First-principles data

With ωB97M-V//ωB97X-D3(BJ), we obtain for the gas-phase ion-pair formation e⁻ + MoCl(CO)4 → MoCl(CO)3⁻ + CO⁺ + e⁻ (remark: not checked against measurements) a thermochemical threshold energy at 0 K of 11.95 eV.

Calculations on the gas-phase ion-pair formation e⁻ + SnH2F → SnH2⁺ (as loosely held pieces) + F⁻ + e⁻ with r2SCAN-D4//ωB97X-D3(BJ) (remark: not checked against measurements) yield a thermochemical threshold energy at 0 K of 8.59 eV.